Calculated properties

[r²SCAN+rVV10] ZrTa₂C₃(001) surface (I4/mmm), 6.8 Å thick film (remark: doubtful: it includes the strain energy of another functional's geometry): surface energy = 2.06 J/m2
[r²SCAN+SOC] Ag₄In(0001) surface (R3̄m), 11.7 Å thick film: calculated band gap = 0.00 eV